Computed values

monoclinic Ga3P2As (#9), (010) facet, slab thickness = 11.7 Å; LDA; computed direct gap Eg,dir: 1.445 eV